Computed values

When a Mn adatom on bare GaAs(110) (no chemical reaction with the support) is calculated with r2SCAN+rVV10 (remark: this method missed its lab check), the binding energy against the free atom (positive if bound) is 2.33 eV.
We ran RPBE on a single Nb adatom on Cu(100) (unreacted with the surface) (remark: the same calculation in r2SCAN+rVV10 missed its lab check) and found that its binding energy against the free atom (positive if bound) is 3.22 eV.
We ran rev-vdW-DF2 on a single Sn adatom on monolayer 1T-HfS2 (unreacted with the surface) (remark: the same calculation in r2SCAN+rVV10 missed its lab check; the program warned about an electronic state) and found that its binding energy against the free atom (positive if bound) is 2.33 eV.
When a single Co adatom on bare CoSi2(111), ending in a Si-Co-Si trilayer (no chemical reaction with the support) is calculated with r2SCAN+rVV10 (remark: this method missed its lab check), the binding energy against the free atom (positive if bound) is 5.52 eV.
We ran rev-vdW-DF2 on a single Rh adatom on bare hexagonal La2O3(0001) (no chemical reaction with the support) (remark: the same calculation in r2SCAN+rVV10 missed its lab check) and found that its binding energy against the free atom (positive if bound) is 2.67 eV.
We ran HSE06+D3(BJ)//r2SCAN+rVV10 on a single Re atom adsorbed on monolayer 1T-PtSe<sub>2</sub> (no chemical reaction with the support) (remark: the same calculation in r2SCAN+rVV10 missed its lab check; rests on an intact structure that is metastable against reacting with the surface) and found that its binding energy against the free atom (positive if bound) is 1.80 eV.
We ran HSE06+D3(BJ)//r2SCAN+rVV10 on a single iron adatom on the clean (100) surface of germanium with a p(2×2) buckled-dimer reconstruction (surface reactions not excluded) (remark: the same calculation in r2SCAN+rVV10 missed its lab check; may include a change of the surface itself; an atom lies within the surface; it reacts with the surface, and a lower structure may well be missing) and found that its binding energy against the free atom (positive if bound) is 3.16 eV.
When a single Co adatom on β-Si3N4(10-10) with 4.5 NH2 and 4.5 NH per nm² (unreacted with the surface) is calculated with r2SCAN+rVV10 (remark: this method missed its lab check; may include a change of the surface itself), the binding energy against the free atom (positive if bound) is 1.38 eV.
We ran rev-vdW-DF2 on a single Re adatom on hydroxylated α-Al2O3(0001), with 15.3 bridging OH per nm² (unreacted with the surface) (remark: the same calculation in r2SCAN+rVV10 missed its lab check) and found that its binding energy against the free atom (positive if bound) is 0.60 eV.
When a single Re adatom on bare TiC(100) (unreacted with the surface) is calculated with RPBE (remark: the same calculation in r2SCAN+rVV10 missed its lab check), the binding energy against the free atom (positive if bound) is 3.98 eV.
We ran DFT-PBEsol on a Pd adatom on bare RuAl(110) (no chemical reaction with the support) (remark: the same calculation in r2SCAN+rVV10 missed its lab check) and found that its binding energy against the free atom (positive if bound) is 4.29 eV.
We ran r2SCAN+rVV10 on a Pd adatom on bare TaC(100) (no chemical reaction with the support) (remark: this method missed its lab check) and found that its binding energy against the free atom (positive if bound) is 3.62 eV.
When a single Sn atom adsorbed on monolayer MoSe<sub>2</sub> (no chemical reaction with the support) is calculated with HSE06+D3(BJ)//r2SCAN+rVV10 (remark: the same calculation in r2SCAN+rVV10 missed its lab check), the binding energy against the free atom (positive if bound) is 1.32 eV.
We ran HSE06+D3(BJ)//r2SCAN+rVV10 on a single Re adatom on bare AlN(10-10) (unreacted with the surface) (remark: the same calculation in r2SCAN+rVV10 missed its lab check) and found that its binding energy against the free atom (positive if bound) is 2.59 eV.
We ran r2SCAN+rVV10 on a single Ta adatom on bare C54-TiSi2(001) (surface reactions not excluded) (remark: this method missed its lab check; may include a change of the surface itself; it reacts with the surface, and a lower structure may well be missing; the thin slab distorts; the surface is metastable, as it has a lower form) and found that its binding energy against the free atom (positive if bound) is 9.39 eV.
When a single Zn adatom on bare RuO2(110) (unreacted with the surface) is calculated with RPBE (remark: the same calculation in r2SCAN+rVV10 missed its lab check; the slab's magnetism may be an artefact), the binding energy against the free atom (positive if bound) is 0.50 eV.